First-principles data

1. V3Ru4Ge [No. 166]: r2SCAN meta-GGA interband ε2 (3 eV) 33, interband ε2 (5 eV) 12